Computed values

| Formula | Symmetry | Case | Method | Remark | Energy gain relative to interstitial sulfur, with any replaced host atom returned to the bulk [eV] |
|---|---|---|---|---|---|
| Ru | P63/mmc | S on Ru's site, 96-site supercell | r2SCAN | not checked against measurements | 2.09 |